Simulation summary

When La2ReO5 (I4/m) (temperature: 300, mass of: La, mass: 300.0) is calculated with Boltzmann equation in r2SCAN, with La's mass set to 300, the share of κ_lat due to interband phonon tunnelling at room temperature (r2SCAN, Boltzmann equation, mass substitution on one element) is 5.92 %, the 4-phonon to total scattering rate ratio τ_4ph⁻¹/τ_tot⁻¹ for heat-carrying modes with one element's mass rescaled (phonon BTE, r2SCAN, 300 K) is 5.2 %, the phonon mean free path at 50% cumulative lattice thermal conductivity at room temperature (BTE, r2SCAN, one element's mass changed) is 105.7 nm, the BTE-calculated LTC along the a axis at room temperature using r2SCAN with one element assigned a different mass is 5.95 W/(m K), the b-direction κ_ph at room temperature from the Peierls–Boltzmann equation at the r²SCAN level, with one element assigned a different atomic mass is 5.95 W/(m K) and the κ_ph ∥ c (300 K, phonon BTE, DFT-r2SCAN, modified mass for one element) is 5.74 W/(m K).
We ran Boltzmann equation in r2SCAN, with Zn's mass set to 24.3 on Mg2ZnO3 (P-3m1) (temperature: 300, grain: 20, mass of: Zn, mass: 24.3) and found that its share of κ_lat due to interband phonon tunnelling at room temperature (r2SCAN, Boltzmann equation, mass substitution on one element) is 2.88 %, its 4-phonon to total scattering rate ratio τ_4ph⁻¹/τ_tot⁻¹ for heat-carrying modes with one element's mass rescaled (phonon BTE, r2SCAN, 300 K) is 11.4 %, its phonon mean free path at 50% cumulative lattice thermal conductivity at room temperature (BTE, r2SCAN, one element's mass changed) is 20.0 nm, its BTE-calculated LTC along the a axis at room temperature using r2SCAN with one element assigned a different mass is 25.45 W/(m K), its b-direction κ_ph at room temperature from the Peierls–Boltzmann equation at the r²SCAN level, with one element assigned a different atomic mass is 25.45 W/(m K) and its κ_ph ∥ c (300 K, phonon BTE, DFT-r2SCAN, modified mass for one element) is 20.66 W/(m K).
We ran Boltzmann equation in r2SCAN+rVV10, with Cd's mass set to 24.3 on MgCdZn2Te4 (I-42m) (temperature: 300, mass of: Cd, mass: 24.3) and found that its share of κ_lat due to interband phonon tunnelling at room temperature (r2SCAN, Boltzmann equation, mass substitution on one element) is 1.19 %, its 4-phonon to total scattering rate ratio τ_4ph⁻¹/τ_tot⁻¹ for heat-carrying modes with one element's mass rescaled (phonon BTE, r2SCAN, 300 K) is 22.9 %, its phonon mean free path at 50% cumulative lattice thermal conductivity at room temperature (BTE, r2SCAN, one element's mass changed) is 226.7 nm, its BTE-calculated LTC along the a axis at room temperature using r2SCAN with one element assigned a different mass is 10.01 W/(m K), its b-direction κ_ph at room temperature from the Peierls–Boltzmann equation at the r²SCAN level, with one element assigned a different atomic mass is 10.01 W/(m K) and its κ_ph ∥ c (300 K, phonon BTE, DFT-r2SCAN, modified mass for one element) is 8.77 W/(m K).
When ordered Cd0.2Zn0.8Se (I-4m2, #119) (temperature: 300, mass of: Cd, mass: 65.4) is calculated with Boltzmann equation in r2SCAN+rVV10, with Cd's mass set to 65.4, the share of κ_lat due to interband phonon tunnelling at room temperature (r2SCAN, Boltzmann equation, mass substitution on one element) is 2.40 %, the 4-phonon to total scattering rate ratio τ_4ph⁻¹/τ_tot⁻¹ for heat-carrying modes with one element's mass rescaled (phonon BTE, r2SCAN, 300 K) is 21.4 %, the phonon mean free path at 50% cumulative lattice thermal conductivity at room temperature (BTE, r2SCAN, one element's mass changed) is 80.9 nm, the BTE-calculated LTC along the a axis at room temperature using r2SCAN with one element assigned a different mass is 10.27 W/(m K), the b-direction κ_ph at room temperature from the Peierls–Boltzmann equation at the r²SCAN level, with one element assigned a different atomic mass is 10.27 W/(m K) and the κ_ph ∥ c (300 K, phonon BTE, DFT-r2SCAN, modified mass for one element) is 7.17 W/(m K).
We ran Boltzmann equation in r2SCAN+rVV10, with Ag's mass set to 63.5 on Ag2SiTe4Zn (I-42m, #121) (temperature: 300, mass of: Ag, mass: 63.5) and found that its share of κ_lat due to interband phonon tunnelling at room temperature (r2SCAN, Boltzmann equation, mass substitution on one element) is 7.79 %, its 4-phonon to total scattering rate ratio τ_4ph⁻¹/τ_tot⁻¹ for heat-carrying modes with one element's mass rescaled (phonon BTE, r2SCAN, 300 K) is 23.4 %, its phonon mean free path at 50% cumulative lattice thermal conductivity at room temperature (BTE, r2SCAN, one element's mass changed) is 14.7 nm, its BTE-calculated LTC along the a axis at room temperature using r2SCAN with one element assigned a different mass is 1.58 W/(m K), its b-direction κ_ph at room temperature from the Peierls–Boltzmann equation at the r²SCAN level, with one element assigned a different atomic mass is 1.58 W/(m K) and its κ_ph ∥ c (300 K, phonon BTE, DFT-r2SCAN, modified mass for one element) is 1.08 W/(m K).
When C3CoN3Sr3 (P6_3/m, #176) (temperature: 300, mass of: Sr, mass: 137.3) is calculated with Boltzmann equation in r2SCAN, with Sr's mass set to 137.3, the share of κ_lat due to interband phonon tunnelling at room temperature (r2SCAN, Boltzmann equation, mass substitution on one element) is 10.00 %, the 4-phonon to total scattering rate ratio τ_4ph⁻¹/τ_tot⁻¹ for heat-carrying modes with one element's mass rescaled (phonon BTE, r2SCAN, 300 K) is 28.0 %, the phonon mean free path at 50% cumulative lattice thermal conductivity at room temperature (BTE, r2SCAN, one element's mass changed) is 20.3 nm, the BTE-calculated LTC along the a axis at room temperature using r2SCAN with one element assigned a different mass is 1.59 W/(m K), the b-direction κ_ph at room temperature from the Peierls–Boltzmann equation at the r²SCAN level, with one element assigned a different atomic mass is 1.59 W/(m K) and the κ_ph ∥ c (300 K, phonon BTE, DFT-r2SCAN, modified mass for one element) is 3.11 W/(m K).
We ran Boltzmann equation in r2SCAN, with Hg's mass set to 114.8 on HgIn4P4S (R3m, #160) (temperature: 300, mass of: Hg, mass: 114.8) and found that its share of κ_lat due to interband phonon tunnelling at room temperature (r2SCAN, Boltzmann equation, mass substitution on one element) is 1.60 %, its 4-phonon to total scattering rate ratio τ_4ph⁻¹/τ_tot⁻¹ for heat-carrying modes with one element's mass rescaled (phonon BTE, r2SCAN, 300 K) is 26.5 %, its phonon mean free path at 50% cumulative lattice thermal conductivity at room temperature (BTE, r2SCAN, one element's mass changed) is 32.1 nm, its BTE-calculated LTC along the a axis at room temperature using r2SCAN with one element assigned a different mass is 6.34 W/(m K), its b-direction κ_ph at room temperature from the Peierls–Boltzmann equation at the r²SCAN level, with one element assigned a different atomic mass is 6.34 W/(m K) and its κ_ph ∥ c (300 K, phonon BTE, DFT-r2SCAN, modified mass for one element) is 2.15 W/(m K).
When 2H-AgAlO2 (temperature: 300, mass of: Ag, mass: 27.0) is calculated with Boltzmann equation in r2SCAN, with Ag's mass set to 27, the share of κ_lat due to interband phonon tunnelling at room temperature (r2SCAN, Boltzmann equation, mass substitution on one element) is 1.00 %, the 4-phonon to total scattering rate ratio τ_4ph⁻¹/τ_tot⁻¹ for heat-carrying modes with one element's mass rescaled (phonon BTE, r2SCAN, 300 K) is 8.8 %, the phonon mean free path at 50% cumulative lattice thermal conductivity at room temperature (BTE, r2SCAN, one element's mass changed) is 33.1 nm, the BTE-calculated LTC along the a axis at room temperature using r2SCAN with one element assigned a different mass is 52.48 W/(m K), the b-direction κ_ph at room temperature from the Peierls–Boltzmann equation at the r²SCAN level, with one element assigned a different atomic mass is 52.48 W/(m K) and the κ_ph ∥ c (300 K, phonon BTE, DFT-r2SCAN, modified mass for one element) is 47.41 W/(m K).
We ran Boltzmann equation in r2SCAN+rVV10, with Al's mass set to 69.7 on Al4GeSb2Te (I-42m, #121) (temperature: 300, mass of: Al, mass: 69.7) and found that its share of κ_lat due to interband phonon tunnelling at room temperature (r2SCAN, Boltzmann equation, mass substitution on one element) is 0.55 %, its 4-phonon to total scattering rate ratio τ_4ph⁻¹/τ_tot⁻¹ for heat-carrying modes with one element's mass rescaled (phonon BTE, r2SCAN, 300 K) is 11.1 %, its phonon mean free path at 50% cumulative lattice thermal conductivity at room temperature (BTE, r2SCAN, one element's mass changed) is 176.1 nm, its BTE-calculated LTC along the a axis at room temperature using r2SCAN with one element assigned a different mass is 17.72 W/(m K), its b-direction κ_ph at room temperature from the Peierls–Boltzmann equation at the r²SCAN level, with one element assigned a different atomic mass is 17.72 W/(m K) and its κ_ph ∥ c (300 K, phonon BTE, DFT-r2SCAN, modified mass for one element) is 16.85 W/(m K).
We ran Boltzmann equation in r2SCAN, with Te's mass set to 79 on Cu2SSiTe3Zn (Cm, #8) (temperature: 300, mass of: Te, mass: 79.0) and found that its share of κ_lat due to interband phonon tunnelling at room temperature (r2SCAN, Boltzmann equation, mass substitution on one element) is 1.50 %, its 4-phonon to total scattering rate ratio τ_4ph⁻¹/τ_tot⁻¹ for heat-carrying modes with one element's mass rescaled (phonon BTE, r2SCAN, 300 K) is 9.5 %, its phonon mean free path at 50% cumulative lattice thermal conductivity at room temperature (BTE, r2SCAN, one element's mass changed) is 214.4 nm, its BTE-calculated LTC along the a axis at room temperature using r2SCAN with one element assigned a different mass is 5.55 W/(m K), its b-direction κ_ph at room temperature from the Peierls–Boltzmann equation at the r²SCAN level, with one element assigned a different atomic mass is 5.88 W/(m K) and its κ_ph ∥ c (300 K, phonon BTE, DFT-r2SCAN, modified mass for one element) is 5.75 W/(m K).
We ran Boltzmann equation in r2SCAN, with Sr's mass set to 24 on AgO2Sr (C2/m, #12) (temperature: 300, grain: 20, mass of: Sr, mass: 24.0) and found that its share of κ_lat due to interband phonon tunnelling at room temperature (r2SCAN, Boltzmann equation, mass substitution on one element) is 3.87 %, its 4-phonon to total scattering rate ratio τ_4ph⁻¹/τ_tot⁻¹ for heat-carrying modes with one element's mass rescaled (phonon BTE, r2SCAN, 300 K) is 7.7 %, its phonon mean free path at 50% cumulative lattice thermal conductivity at room temperature (BTE, r2SCAN, one element's mass changed) is 12.4 nm, its BTE-calculated LTC along the a axis at room temperature using r2SCAN with one element assigned a different mass is 8.47 W/(m K), its b-direction κ_ph at room temperature from the Peierls–Boltzmann equation at the r²SCAN level, with one element assigned a different atomic mass is 7.02 W/(m K) and its κ_ph ∥ c (300 K, phonon BTE, DFT-r2SCAN, modified mass for one element) is 6.33 W/(m K).
When Cd2Mg2SeTe3 (C2, #5) (temperature: 300, mass of: Cd, mass: 24.3) is calculated with Boltzmann equation in r2SCAN+rVV10, with Cd's mass set to 24.3, the share of κ_lat due to interband phonon tunnelling at room temperature (r2SCAN, Boltzmann equation, mass substitution on one element) is 1.33 %, the 4-phonon to total scattering rate ratio τ_4ph⁻¹/τ_tot⁻¹ for heat-carrying modes with one element's mass rescaled (phonon BTE, r2SCAN, 300 K) is 18.9 %, the phonon mean free path at 50% cumulative lattice thermal conductivity at room temperature (BTE, r2SCAN, one element's mass changed) is 131.5 nm, the BTE-calculated LTC along the a axis at room temperature using r2SCAN with one element assigned a different mass is 6.78 W/(m K), the b-direction κ_ph at room temperature from the Peierls–Boltzmann equation at the r²SCAN level, with one element assigned a different atomic mass is 7.01 W/(m K) and the κ_ph ∥ c (300 K, phonon BTE, DFT-r2SCAN, modified mass for one element) is 6.50 W/(m K).
We ran Boltzmann equation in r2SCAN+rVV10, with S's mass set to 79 on ordered MgTe0.75S0.25 (P-4m2, #115) (temperature: 300, mass of: S, mass: 79.0) and found that its share of κ_lat due to interband phonon tunnelling at room temperature (r2SCAN, Boltzmann equation, mass substitution on one element) is 0.72 %, its 4-phonon to total scattering rate ratio τ_4ph⁻¹/τ_tot⁻¹ for heat-carrying modes with one element's mass rescaled (phonon BTE, r2SCAN, 300 K) is 15.3 %, its phonon mean free path at 50% cumulative lattice thermal conductivity at room temperature (BTE, r2SCAN, one element's mass changed) is 79.3 nm, its BTE-calculated LTC along the a axis at room temperature using r2SCAN with one element assigned a different mass is 9.61 W/(m K), its b-direction κ_ph at room temperature from the Peierls–Boltzmann equation at the r²SCAN level, with one element assigned a different atomic mass is 9.61 W/(m K) and its κ_ph ∥ c (300 K, phonon BTE, DFT-r2SCAN, modified mass for one element) is 7.05 W/(m K).
When GaN (temperature: 300, mass of: N, mass: 31.0) is calculated with Boltzmann equation in r2SCAN, with N's mass set to 31, the share of κ_lat due to interband phonon tunnelling at room temperature (r2SCAN, Boltzmann equation, mass substitution on one element) is 0.08 %, the 4-phonon to total scattering rate ratio τ_4ph⁻¹/τ_tot⁻¹ for heat-carrying modes with one element's mass rescaled (phonon BTE, r2SCAN, 300 K) is 3.8 %, the phonon mean free path at 50% cumulative lattice thermal conductivity at room temperature (BTE, r2SCAN, one element's mass changed) is 698.6 nm, the BTE-calculated LTC along the a axis at room temperature using r2SCAN with one element assigned a different mass is 152.52 W/(m K), the b-direction κ_ph at room temperature from the Peierls–Boltzmann equation at the r²SCAN level, with one element assigned a different atomic mass is 152.52 W/(m K) and the κ_ph ∥ c (300 K, phonon BTE, DFT-r2SCAN, modified mass for one element) is 146.67 W/(m K).
We ran Boltzmann equation in r2SCAN, with Sb's mass set to 180.9 on O6Sb2Zn (P4_2/mnm, #136) (temperature: 300, mass of: Sb, mass: 180.9) and found that its share of κ_lat due to interband phonon tunnelling at room temperature (r2SCAN, Boltzmann equation, mass substitution on one element) is 1.79 %, its 4-phonon to total scattering rate ratio τ_4ph⁻¹/τ_tot⁻¹ for heat-carrying modes with one element's mass rescaled (phonon BTE, r2SCAN, 300 K) is 5.1 %, its phonon mean free path at 50% cumulative lattice thermal conductivity at room temperature (BTE, r2SCAN, one element's mass changed) is 72.3 nm, its BTE-calculated LTC along the a axis at room temperature using r2SCAN with one element assigned a different mass is 18.42 W/(m K), its b-direction κ_ph at room temperature from the Peierls–Boltzmann equation at the r²SCAN level, with one element assigned a different atomic mass is 18.42 W/(m K) and its κ_ph ∥ c (300 K, phonon BTE, DFT-r2SCAN, modified mass for one element) is 19.85 W/(m K).
When NaSb (P2_1/c, #14) (temperature: 300, mass of: Na, mass: 1.0) is calculated with Boltzmann equation in r2SCAN, with Na's mass set to 1, the share of κ_lat due to interband phonon tunnelling at room temperature (r2SCAN, Boltzmann equation, mass substitution on one element) is 8.78 %, the 4-phonon to total scattering rate ratio τ_4ph⁻¹/τ_tot⁻¹ for heat-carrying modes with one element's mass rescaled (phonon BTE, r2SCAN, 300 K) is 8.0 %, the phonon mean free path at 50% cumulative lattice thermal conductivity at room temperature (BTE, r2SCAN, one element's mass changed) is 35.6 nm, the BTE-calculated LTC along the a axis at room temperature using r2SCAN with one element assigned a different mass is 1.08 W/(m K), the b-direction κ_ph at room temperature from the Peierls–Boltzmann equation at the r²SCAN level, with one element assigned a different atomic mass is 2.35 W/(m K) and the κ_ph ∥ c (300 K, phonon BTE, DFT-r2SCAN, modified mass for one element) is 1.12 W/(m K).
We ran Boltzmann equation in r2SCAN, with N's mass set to 4 on wurtsalt N2ZnZr (temperature: 300, grain: 20, mass of: N, mass: 4.0) and found that its share of κ_lat due to interband phonon tunnelling at room temperature (r2SCAN, Boltzmann equation, mass substitution on one element) is 2.00 %, its 4-phonon to total scattering rate ratio τ_4ph⁻¹/τ_tot⁻¹ for heat-carrying modes with one element's mass rescaled (phonon BTE, r2SCAN, 300 K) is 9.0 %, its phonon mean free path at 50% cumulative lattice thermal conductivity at room temperature (BTE, r2SCAN, one element's mass changed) is 24.7 nm, its BTE-calculated LTC along the a axis at room temperature using r2SCAN with one element assigned a different mass is 10.50 W/(m K), its b-direction κ_ph at room temperature from the Peierls–Boltzmann equation at the r²SCAN level, with one element assigned a different atomic mass is 10.50 W/(m K) and its κ_ph ∥ c (300 K, phonon BTE, DFT-r2SCAN, modified mass for one element) is 8.77 W/(m K).
We ran Boltzmann equation in r2SCAN, with Hg's mass set to 30 on Cd2HgO3 (C2/m, #12) (temperature: 300, mass of: Hg, mass: 30.0) and found that its share of κ_lat due to interband phonon tunnelling at room temperature (r2SCAN, Boltzmann equation, mass substitution on one element) is 4.84 %, its 4-phonon to total scattering rate ratio τ_4ph⁻¹/τ_tot⁻¹ for heat-carrying modes with one element's mass rescaled (phonon BTE, r2SCAN, 300 K) is 8.8 %, its phonon mean free path at 50% cumulative lattice thermal conductivity at room temperature (BTE, r2SCAN, one element's mass changed) is 34.3 nm, its BTE-calculated LTC along the a axis at room temperature using r2SCAN with one element assigned a different mass is 5.37 W/(m K), its b-direction κ_ph at room temperature from the Peierls–Boltzmann equation at the r²SCAN level, with one element assigned a different atomic mass is 5.87 W/(m K) and its κ_ph ∥ c (300 K, phonon BTE, DFT-r2SCAN, modified mass for one element) is 6.89 W/(m K).
When CuNaS3Ti (Pnma, #62) (temperature: 300, mass of: Na, mass: 204.4) is calculated with Boltzmann equation in r2SCAN+rVV10, with Na's mass set to 204.4, the share of κ_lat due to interband phonon tunnelling at room temperature (r2SCAN, Boltzmann equation, mass substitution on one element) is 20.00 %, the 4-phonon to total scattering rate ratio τ_4ph⁻¹/τ_tot⁻¹ for heat-carrying modes with one element's mass rescaled (phonon BTE, r2SCAN, 300 K) is 17.0 %, the phonon mean free path at 50% cumulative lattice thermal conductivity at room temperature (BTE, r2SCAN, one element's mass changed) is 3.3 nm, the BTE-calculated LTC along the a axis at room temperature using r2SCAN with one element assigned a different mass is 0.54 W/(m K), the b-direction κ_ph at room temperature from the Peierls–Boltzmann equation at the r²SCAN level, with one element assigned a different atomic mass is 2.43 W/(m K) and the κ_ph ∥ c (300 K, phonon BTE, DFT-r2SCAN, modified mass for one element) is 0.73 W/(m K).
When Ge3NaP3 (Pmc2_1, #26) (temperature: 300, mass of: P, mass: 74.9) is calculated with Boltzmann equation in r2SCAN, with P's mass set to 74.9, the share of κ_lat due to interband phonon tunnelling at room temperature (r2SCAN, Boltzmann equation, mass substitution on one element) is 2.46 %, the 4-phonon to total scattering rate ratio τ_4ph⁻¹/τ_tot⁻¹ for heat-carrying modes with one element's mass rescaled (phonon BTE, r2SCAN, 300 K) is 10.3 %, the phonon mean free path at 50% cumulative lattice thermal conductivity at room temperature (BTE, r2SCAN, one element's mass changed) is 27.9 nm, the BTE-calculated LTC along the a axis at room temperature using r2SCAN with one element assigned a different mass is 9.18 W/(m K), the b-direction κ_ph at room temperature from the Peierls–Boltzmann equation at the r²SCAN level, with one element assigned a different atomic mass is 0.70 W/(m K) and the κ_ph ∥ c (300 K, phonon BTE, DFT-r2SCAN, modified mass for one element) is 1.83 W/(m K).
We ran Boltzmann equation in r2SCAN, with Si's mass set to 72.6 on Ga2O5Si (Pnnm, #58) (temperature: 300, mass of: Si, mass: 72.6) and found that its share of κ_lat due to interband phonon tunnelling at room temperature (r2SCAN, Boltzmann equation, mass substitution on one element) is 10.03 %, its 4-phonon to total scattering rate ratio τ_4ph⁻¹/τ_tot⁻¹ for heat-carrying modes with one element's mass rescaled (phonon BTE, r2SCAN, 300 K) is 13.5 %, its phonon mean free path at 50% cumulative lattice thermal conductivity at room temperature (BTE, r2SCAN, one element's mass changed) is 35.8 nm, its BTE-calculated LTC along the a axis at room temperature using r2SCAN with one element assigned a different mass is 3.64 W/(m K), its b-direction κ_ph at room temperature from the Peierls–Boltzmann equation at the r²SCAN level, with one element assigned a different atomic mass is 5.88 W/(m K) and its κ_ph ∥ c (300 K, phonon BTE, DFT-r2SCAN, modified mass for one element) is 5.91 W/(m K).
When GaInO4Zn (R3m, #160) (temperature: 300, mass of: In, mass: 52.0) is calculated with Boltzmann equation in r2SCAN, with In's mass set to 52, the share of κ_lat due to interband phonon tunnelling at room temperature (r2SCAN, Boltzmann equation, mass substitution on one element) is 1.18 %, the 4-phonon to total scattering rate ratio τ_4ph⁻¹/τ_tot⁻¹ for heat-carrying modes with one element's mass rescaled (phonon BTE, r2SCAN, 300 K) is 5.7 %, the phonon mean free path at 50% cumulative lattice thermal conductivity at room temperature (BTE, r2SCAN, one element's mass changed) is 104.1 nm, the BTE-calculated LTC along the a axis at room temperature using r2SCAN with one element assigned a different mass is 23.88 W/(m K), the b-direction κ_ph at room temperature from the Peierls–Boltzmann equation at the r²SCAN level, with one element assigned a different atomic mass is 23.88 W/(m K) and the κ_ph ∥ c (300 K, phonon BTE, DFT-r2SCAN, modified mass for one element) is 13.99 W/(m K).
We ran Boltzmann equation in r2SCAN, with S's mass set to 27.9 on zinc blende MgS (temperature: 300, mass of: S, mass: 27.9) and found that its share of κ_lat due to interband phonon tunnelling at room temperature (r2SCAN, Boltzmann equation, mass substitution on one element) is 0.00 %, its 4-phonon to total scattering rate ratio τ_4ph⁻¹/τ_tot⁻¹ for heat-carrying modes with one element's mass rescaled (phonon BTE, r2SCAN, 300 K) is 12.0 %, its phonon mean free path at 50% cumulative lattice thermal conductivity at room temperature (BTE, r2SCAN, one element's mass changed) is 66.8 nm, its BTE-calculated LTC along the a axis at room temperature using r2SCAN with one element assigned a different mass is 43.47 W/(m K), its b-direction κ_ph at room temperature from the Peierls–Boltzmann equation at the r²SCAN level, with one element assigned a different atomic mass is 43.47 W/(m K) and its κ_ph ∥ c (300 K, phonon BTE, DFT-r2SCAN, modified mass for one element) is 43.47 W/(m K).
We ran Boltzmann equation in r2SCAN, with Sc's mass set to 167.3 on GeO5Sc2 (P2_1/c, #14) (temperature: 300, mass of: Sc, mass: 167.3) and found that its share of κ_lat due to interband phonon tunnelling at room temperature (r2SCAN, Boltzmann equation, mass substitution on one element) is 37.82 %, its 4-phonon to total scattering rate ratio τ_4ph⁻¹/τ_tot⁻¹ for heat-carrying modes with one element's mass rescaled (phonon BTE, r2SCAN, 300 K) is 16.6 %, its phonon mean free path at 50% cumulative lattice thermal conductivity at room temperature (BTE, r2SCAN, one element's mass changed) is 6.7 nm, its BTE-calculated LTC along the a axis at room temperature using r2SCAN with one element assigned a different mass is 1.50 W/(m K), its b-direction κ_ph at room temperature from the Peierls–Boltzmann equation at the r²SCAN level, with one element assigned a different atomic mass is 1.38 W/(m K) and its κ_ph ∥ c (300 K, phonon BTE, DFT-r2SCAN, modified mass for one element) is 1.59 W/(m K).
We ran Boltzmann equation in r2SCAN, with Cd's mass set to 65.4 on CdCu2S3SeSi (Cm, #8) (temperature: 300, mass of: Cd, mass: 65.4) and found that its share of κ_lat due to interband phonon tunnelling at room temperature (r2SCAN, Boltzmann equation, mass substitution on one element) is 2.89 %, its 4-phonon to total scattering rate ratio τ_4ph⁻¹/τ_tot⁻¹ for heat-carrying modes with one element's mass rescaled (phonon BTE, r2SCAN, 300 K) is 14.3 %, its phonon mean free path at 50% cumulative lattice thermal conductivity at room temperature (BTE, r2SCAN, one element's mass changed) is 127.1 nm, its BTE-calculated LTC along the a axis at room temperature using r2SCAN with one element assigned a different mass is 4.51 W/(m K), its b-direction κ_ph at room temperature from the Peierls–Boltzmann equation at the r²SCAN level, with one element assigned a different atomic mass is 4.12 W/(m K) and its κ_ph ∥ c (300 K, phonon BTE, DFT-r2SCAN, modified mass for one element) is 3.89 W/(m K).
We ran Boltzmann equation in r2SCAN+rVV10, with Al's mass set to 69.7 on AlSe (R3m, #160) (temperature: 300, mass of: Al, mass: 69.7) and found that its share of κ_lat due to interband phonon tunnelling at room temperature (r2SCAN, Boltzmann equation, mass substitution on one element) is 0.16 %, its 4-phonon to total scattering rate ratio τ_4ph⁻¹/τ_tot⁻¹ for heat-carrying modes with one element's mass rescaled (phonon BTE, r2SCAN, 300 K) is 10.0 %, its phonon mean free path at 50% cumulative lattice thermal conductivity at room temperature (BTE, r2SCAN, one element's mass changed) is 100.4 nm, its BTE-calculated LTC along the a axis at room temperature using r2SCAN with one element assigned a different mass is 26.01 W/(m K), its b-direction κ_ph at room temperature from the Peierls–Boltzmann equation at the r²SCAN level, with one element assigned a different atomic mass is 26.01 W/(m K) and its κ_ph ∥ c (300 K, phonon BTE, DFT-r2SCAN, modified mass for one element) is 1.69 W/(m K).
When CuIn5S4Se4 (P-42m, #111) (temperature: 300, mass of: S, mass: 79.0) is calculated with Boltzmann equation in r2SCAN, with S's mass set to 79, the share of κ_lat due to interband phonon tunnelling at room temperature (r2SCAN, Boltzmann equation, mass substitution on one element) is 3.73 %, the 4-phonon to total scattering rate ratio τ_4ph⁻¹/τ_tot⁻¹ for heat-carrying modes with one element's mass rescaled (phonon BTE, r2SCAN, 300 K) is 17.4 %, the phonon mean free path at 50% cumulative lattice thermal conductivity at room temperature (BTE, r2SCAN, one element's mass changed) is 63.4 nm, the BTE-calculated LTC along the a axis at room temperature using r2SCAN with one element assigned a different mass is 3.60 W/(m K), the b-direction κ_ph at room temperature from the Peierls–Boltzmann equation at the r²SCAN level, with one element assigned a different atomic mass is 3.60 W/(m K) and the κ_ph ∥ c (300 K, phonon BTE, DFT-r2SCAN, modified mass for one element) is 2.96 W/(m K).
We ran Boltzmann equation in r2SCAN, with S's mass set to 127.6 on CIn2S (I-42d, #122) (temperature: 300, mass of: S, mass: 127.6) and found that its share of κ_lat due to interband phonon tunnelling at room temperature (r2SCAN, Boltzmann equation, mass substitution on one element) is 0.94 %, its 4-phonon to total scattering rate ratio τ_4ph⁻¹/τ_tot⁻¹ for heat-carrying modes with one element's mass rescaled (phonon BTE, r2SCAN, 300 K) is 8.9 %, its phonon mean free path at 50% cumulative lattice thermal conductivity at room temperature (BTE, r2SCAN, one element's mass changed) is 122.7 nm, its BTE-calculated LTC along the a axis at room temperature using r2SCAN with one element assigned a different mass is 11.72 W/(m K), its b-direction κ_ph at room temperature from the Peierls–Boltzmann equation at the r²SCAN level, with one element assigned a different atomic mass is 11.72 W/(m K) and its κ_ph ∥ c (300 K, phonon BTE, DFT-r2SCAN, modified mass for one element) is 12.49 W/(m K).
When chalcopyrite CdSiAs2 (I-42d) (temperature: 300, mass of: Cd, mass: 28.1) is calculated with Boltzmann equation in r2SCAN, with Cd's mass set to 28.1, the share of κ_lat due to interband phonon tunnelling at room temperature (r2SCAN, Boltzmann equation, mass substitution on one element) is 0.74 %, the 4-phonon to total scattering rate ratio τ_4ph⁻¹/τ_tot⁻¹ for heat-carrying modes with one element's mass rescaled (phonon BTE, r2SCAN, 300 K) is 15.0 %, the phonon mean free path at 50% cumulative lattice thermal conductivity at room temperature (BTE, r2SCAN, one element's mass changed) is 207.8 nm, the BTE-calculated LTC along the a axis at room temperature using r2SCAN with one element assigned a different mass is 16.56 W/(m K), the b-direction κ_ph at room temperature from the Peierls–Boltzmann equation at the r²SCAN level, with one element assigned a different atomic mass is 16.56 W/(m K) and the κ_ph ∥ c (300 K, phonon BTE, DFT-r2SCAN, modified mass for one element) is 14.22 W/(m K).
When AgAlTe2 (I-42d) (temperature: 300, mass of: Ag, mass: 63.5) is calculated with Boltzmann equation in r2SCAN+rVV10, with Ag's mass set to 63.5, the share of κ_lat due to interband phonon tunnelling at room temperature (r2SCAN, Boltzmann equation, mass substitution on one element) is 4.12 %, the 4-phonon to total scattering rate ratio τ_4ph⁻¹/τ_tot⁻¹ for heat-carrying modes with one element's mass rescaled (phonon BTE, r2SCAN, 300 K) is 29.5 %, the phonon mean free path at 50% cumulative lattice thermal conductivity at room temperature (BTE, r2SCAN, one element's mass changed) is 36.0 nm, the BTE-calculated LTC along the a axis at room temperature using r2SCAN with one element assigned a different mass is 2.29 W/(m K), the b-direction κ_ph at room temperature from the Peierls–Boltzmann equation at the r²SCAN level, with one element assigned a different atomic mass is 2.29 W/(m K) and the κ_ph ∥ c (300 K, phonon BTE, DFT-r2SCAN, modified mass for one element) is 2.02 W/(m K).
We ran Boltzmann equation in r2SCAN+rVV10, with Cd's mass set to 200.6 on Cu2CdSiTe2Se2 (C2) (temperature: 300, mass of: Cd, mass: 200.6) and found that its share of κ_lat due to interband phonon tunnelling at room temperature (r2SCAN, Boltzmann equation, mass substitution on one element) is 2.60 %, its 4-phonon to total scattering rate ratio τ_4ph⁻¹/τ_tot⁻¹ for heat-carrying modes with one element's mass rescaled (phonon BTE, r2SCAN, 300 K) is 15.5 %, its phonon mean free path at 50% cumulative lattice thermal conductivity at room temperature (BTE, r2SCAN, one element's mass changed) is 129.7 nm, its BTE-calculated LTC along the a axis at room temperature using r2SCAN with one element assigned a different mass is 2.65 W/(m K), its b-direction κ_ph at room temperature from the Peierls–Boltzmann equation at the r²SCAN level, with one element assigned a different atomic mass is 3.13 W/(m K) and its κ_ph ∥ c (300 K, phonon BTE, DFT-r2SCAN, modified mass for one element) is 3.16 W/(m K).
We ran Boltzmann equation in r2SCAN+rVV10, with Rb's mass set to 300 on BiO2Rb (C2/c, #15) (temperature: 300, mass of: Rb, mass: 300.0) and found that its share of κ_lat due to interband phonon tunnelling at room temperature (r2SCAN, Boltzmann equation, mass substitution on one element) is 6.01 %, its 4-phonon to total scattering rate ratio τ_4ph⁻¹/τ_tot⁻¹ for heat-carrying modes with one element's mass rescaled (phonon BTE, r2SCAN, 300 K) is 10.9 %, its phonon mean free path at 50% cumulative lattice thermal conductivity at room temperature (BTE, r2SCAN, one element's mass changed) is 23.5 nm, its BTE-calculated LTC along the a axis at room temperature using r2SCAN with one element assigned a different mass is 2.28 W/(m K), its b-direction κ_ph at room temperature from the Peierls–Boltzmann equation at the r²SCAN level, with one element assigned a different atomic mass is 1.25 W/(m K) and its κ_ph ∥ c (300 K, phonon BTE, DFT-r2SCAN, modified mass for one element) is 3.10 W/(m K).